Computed values

We ran rev-vdW-DF2 on dissociation of adsorbed SiCl2F2 into SiCl2F* and F* on Si-terminated t-WSi2(112) (tetragonal) and found that its length of the breaking F-Si bond in the transition state is 1.82 angstrom, its magnitude of the TS imaginary frequency with the slab atoms held fixed is 142 cm-1, its net charge on the adsorbate at the saddle point (Bader partitioning) is -0.61 e and its ZPE correction to the forward barrier is -0.05 eV.